{"formula": "SrMgPd2Ga", "sg": "#119", "case": "Zn atom occupying a Ga lattice site, on 1 of 5 sublattice sites", "xc": "HSE06", "density of states within about 0.4 eV of the Fermi level [states/eV per atom]": 0.379}
{"formula": "Fe2Co3Ni2", "sg": "C2/m", "case": "(100) surface, 7.7 Å film", "xc": "r²SCAN", "density of states within about 0.2 eV of the Fermi level [states/eV per atom]": 0.680, "spin polarisation near the Fermi level [%]": -63.44, "largest spin moment on one atom [μB]": 3.233}
{"formula": "body-centered cubic V(111) slab", "case": "12.0-Å-thick slab", "measured": "V (bcc, Im-3m): mean surface energy = 2.5 J/m²", "xc": "r2SCAN+D3(BJ)", "surface energy [J/m2]": 3.60}
{"formula": "eulytite (Bi4Si3O12)", "case": "Co atom occupying a Si lattice site, on 1 of 6 sublattice sites", "xc": "HSE06", "calculated gap between filled and empty levels [eV]": 2.197, "net spin moment of the cell [μB]": 5, "largest spin moment on one atom [μB]": 3.200}
{"formula": "CsKLiAlH6", "sg": "F-43m", "xc": "r²SCAN", "hole mass (harmonic mean over directions) [m_e]": 0.741, "shear modulus (Hill average) [GPa]": 15.74, "Young's modulus (Hill average) [GPa]": 40.06, "highest zone-centre vibration of the computed cell [cm⁻¹]": 1420, "Poisson's ratio (Hill average)": 0.273, "longitudinal speed of sound in a polycrystal [km/s]": 4.401}
{"formula": "keutschite (AgCu2AsS4)", "case": "neutral H interstitial, 40-atom simulation cell", "xc": "PBEsol", "calculated gap between filled and empty levels [eV]": 0.000}
{"formula": "Ba2Sc2O5", "sg": "Pbam", "case": "P substituting for O (site 2 of 3), 1 in 20", "xc": "PBEsol", "substitution energy [eV]": 6.50}
{"formula": "K2PdS2", "sg": "Pbam", "case": "(100) surface, 6.8 Å film", "xc": "PBEsol+DMFT", "largest lasting moment of a d shell in the paramagnet [μB]": 0.021, "largest instantaneous moment of a d shell [μB]": 0.787}
{"formula": "BaRuP(101) slab", "sg": "#129", "case": "3.7-Å-thick slab", "xc": "r²SCAN", "density of states within about 0.2 eV of the Fermi level [states/eV per atom]": 1.022}
{"formula": "SrCd6Zn4", "sg": "#187", "xc": "MS-B86bl", "volume [Å³/atom]": 21.0}
{"formula": "ordered Mg0.25Hg0.5Zn0.25S", "sg": "#160", "xc": "SevenNet-l3i5 (machine-learned potential)", "shear modulus (Hill average) [GPa]": 16.33, "Young's modulus (Hill average) [GPa]": 44.32, "elastic constant C11 [GPa]": 75.89, "elastic constant C12 [GPa]": 40.79, "elastic constant C13 [GPa]": 35.81, "elastic constant C33 [GPa]": 89.70}
{"formula": "Sr2PdZnAl6", "sg": "#148", "xc": "PBEsol", "density of states within about 0.4 eV of the Fermi level [states/eV per atom]": 0.293}
{"formula": "Zr2AgS4", "sg": "I41/amd", "case": "Sc substituting for Zr, 1 in 8", "xc": "r²SCAN", "substitution energy [eV]": -0.97}
{"formula": "Ti6W3Co2Ni", "sg": "#65", "xc": "BLYP", "remark": "doubtful: it includes the strain energy of another functional's geometry", "formation energy [eV/atom]": -0.22}
{"formula": "Mn4Co3Ni", "sg": "I4/mmm", "case": "(100) surface, 6.0 Å film", "xc": "r2SCAN+rVV10", "density of states within about 0.2 eV of the Fermi level [states/eV per atom]": 0.489, "largest spin moment on one atom [μB]": 3.769}
{"formula": "Pb3SeTe2(001) slab", "sg": "#71", "case": "20.1-Å-thick slab", "xc": "r²SCAN", "mean distance to the nearest neighbour [Å]": 3.103, "distance between the film's outermost nuclei [Å]": 18.32, "shortest distance between two atoms [Å]": 2.916}